Crystal	Case	Theory	Remark	Result
OH-terminated disordered RuO2 layer on Ru(0001) at 3.8 OH/nm², modelling native ruthenium oxide	reaction O-H* + Ru(tmm)(CO)3 → O-Ru(CO)3(tmm·H)* (Ru(tmm)(CO)3 = tricarbonyl(trimethylenemethane)ruthenium) at a full inhibitor layer of acetylacetone (enol) (bound by Hacac + OH* → C5H7O2* + H2O; 2.5 per nm²), 1.57 nm² cell	r2SCAN+rVV10	not checked against measurements; one patch of a glass that a learned potential made	energy of the transition state with respect to the separated reactants 0.92 eV; reaction barrier from the adsorbed state 1.90 eV; ΔE_TS = E_TS(with inhibitor) − E_TS(without inhibitor), best site on each surface 1.01 eV; energy of the adsorbed products relative to the separated reactants 0.06 eV
clean Cu(111) surface	reaction Rh(acac)3 → C15H20O6Rh* + H* (by C-H scission; Rh(acac)3 = tris(acetylacetonato)rhodium), 1.48 nm² cell, gas at 10 Pa	transition-state theory on rev-vdW-DF2//r2SCAN+rVV10	this method missed its lab check on sticking probabilities; a lower, reacted state exists	Arrhenius activation energy of the surface reaction starting from the adsorbed state at 250 °C 0.72 eV; log10 of the first-order rate constant for reaction of the adsorbed species, in s⁻¹, at 250 °C 5.3; log10 of the backward rate constant (s⁻¹) at 250 °C 6.7; log10 of the reactive uptake coefficient at 250 °C -9.6
(101) face of α-cristobalite (SiO2) bearing 4.9 silicon–hydrogen bonds per square nanometer	reaction Si-H* + RuO4 → Si-(RuO4·H)*, 1.63 nm² cell	rev-vdW-DF2//r2SCAN+rVV10	r2SCAN+rVV10 missed its lab check on barriers; a lower, reacted state exists	reaction barrier from the adsorbed state 0.39 eV
amorphous HfO2 slab terminated by 6.7 F per nm²	reaction F* + HfCp(NMe2)3 → NMe2* + Hf(C5H5)F(NMe2)2 (HfCp(NMe2)3 = (cyclopentadienyl)tris(dimethylamido)hafnium), 1.19 nm² cell, gas at 10 Pa	transition-state theory on ωB97M-V//r2SCAN+rVV10	r2SCAN+rVV10 missed its lab check on sticking probabilities; one patch of a glass that a learned potential made; the saddle may be that of another motion; the slab has a lower form	Arrhenius activation energy of the surface reaction starting from the adsorbed state at 250 °C 1.15 eV; log10 of the first-order rate constant for reaction of the adsorbed species, in s⁻¹, at 250 °C 4.0; log10 of the backward rate constant (s⁻¹) at 250 °C 7.6; log10 of the reactive uptake coefficient at 250 °C 0.0